We ran r²SCAN on LaGeH (1 1 1) (space group Pnma) and found that its surface energy is 0.99 J/m^2.
When La<sub>2</sub>Pd<sub>6</sub>H (1 1 1) (space group Fm-3m) is calculated with r²SCAN, the surface energy is 1.01 J/m^2.
We ran LDA on Y<sub>4</sub>Mg<sub>3</sub>Ir<sub>2</sub> (1 0 -2) (space group P2/m) and found that its surface energy is 0.97 J/m^2.
We ran r2SCAN+rVV10 on YCuTe<sub>2</sub> (1 0 0) (space group P2/m) and found that its surface energy is 0.26 J/m^2.
When Bi<sub>2</sub>SeS<sub>2</sub> (3 0 1) (space group Pnma) is calculated with r2SCAN+rVV10, the surface energy is 0.33 J/m^2.
When Lu<sub>3</sub>Al (30-31) (space group P6<sub>3</sub>/mmc) is calculated with r²SCAN, the surface energy is 1.24 J/m^2.
When the (1 0 0) surface plane of nickel orthotitanate (Ni<sub>2</sub>TiO<sub>4</sub>) (space group Fd-3m) is calculated with r²SCAN (remark: may be polar), the surface energy is 2.07 J/m^2.
We ran r²SCAN on the (100) surface of Ho4RhIn (space group F-43m) and found that its surface energy is 1.30 J/m^2.